First-principles data

- wet chemical oxidation of the Ge-Si bond in SiGe (cluster model GeH2(OH)-SiH3) by ClO⁻ in water, 3 further explicit waters, etchant at 1 mol/L, multistep oxidation: ωB97M-V/C-PCM//B3LYP-D4 (remark: this method missed its lab check; no saddle was found, so a constrained structure stands in for it) first transition-state free energy referenced to the reactants at infinite separation (germanium–oxygen bond formation, 25 °C) 39.0 kJ mol⁻¹
- a-SiO2 with 4.1 F atoms/nm², etch step (*O)SiF3 + CF2(g) → SiF3-CF2-*O (CF2 inserting into the Si-O back bond; once the site has reacted with 2 HF), at a site with one Si that starts bonded to F at 1.56, F at 1.57, F at 1.57 and O at 1.60 Å, whose 1.60 Å bond breaks, 1.45 nm² cell: r²SCAN+rVV10 (remark: not checked against measurements; one patch of a glass that a learned potential made; one site of one small amorphous model; the surface is metastable, as it has a lower form) pre-reaction adsorption energy (negative = favorable) -0.30 eV, reaction energy from separated reactants to product -0.56 eV
- Ni2Si in Pnma, one Cl atom captured by the Ni monovacancy, the lowest of the inequivalent Ni sites, Cl next to 8 Ni, one Si atom moved from its own site to a site of Ni, including the vacancy's formation, Cl taken from HCl with release of H2, removed Ni referred to the pure element: RPBE on rescaled r²SCAN geometries (remark: not checked against measurements) energy of solution ΔE_sol (ZPE not included) 5.91 eV, solution energy including r2SCAN zero-point energy 5.90 eV
- structurally amorphous Ta72C18N10, melt-quenched, atoms at rest: PBEsol + Kubo-Greenwood (remark: the same calculation in r2SCAN missed its lab check on glasses; a learned potential made the glass) ρ0 182 μΩ·cm
- surface dissociation step Ru(C2H5)F4* + * → Ru(C2H4)F4* + H* on Al/Ru-terminated RuAl(110): rev-vdW-DF2 C–H distance in the transition state, breaking bond 1.77 Å, transition-state imaginary-mode wavenumber with immobile slab atoms, sign dropped 418 cm⁻¹, net charge on the adsorbate at the saddle point (Bader partitioning) -2.26 e, ZPE correction to the forward barrier -0.18 eV
- amorphous indium-gallium oxide (3:1 In:Ga), O atom (bonded to 4 In; 3.48 Å from the defect) at an O vacancy holding one H (charge -1; as H on metal; the missing O was bonded to 4 In; nearest metals In at 2.0 Å, In at 2.3 Å, In at 2.3 Å, In at 2.3 Å and In at 3.6 Å): r2SCAN (remark: not checked against measurements; a learned potential made the glass; it may ionize in a larger cell; metals trap two of the electrons, and in HSE06 such forms are almost never as stable as charge +1; without the cell's charged background, about 0.2 eV higher per unit of positive charge; with the core hole its sign may differ) initial-state ΔBE(O 1s) vs. the O mean in the defect-free film -0.04 eV, O 1s binding energy shift without final-state effects, relative to the same atom in the absence of the defect 0.07 eV
- MgZn3Se4 in P-43m, Mo on Zn's site, an ordered alloy: r²SCAN with HSE06 band edges (remark: less sure for a partly filled d or f shell; the host's gap may be too narrow) (+1/+2) double donor level above the valence band 1.01 eV, (+1/+2) double donor level below the conduction band 1.63 eV, (-1/+1) transition level above the valence band 2.11 eV, (-1/+1) transition level below the conduction band 0.53 eV
- Co_3 cluster on the clean wurtzite ZnO(10-10) surface, lowest heaped or upright form: r²SCAN+rVV10 shortest Co-Co distance in the cluster 2.16 Å, nearest-neighbour distance to surface O 1.90 Å, net Bader charge of the cluster 0.77 e, Σm_Hirshfeld over the cluster atoms (spin only) 6.1 μ_B, cluster/support interaction energy with the isolated cluster kept at its adsorbed geometry (positive for attraction) 4.07 eV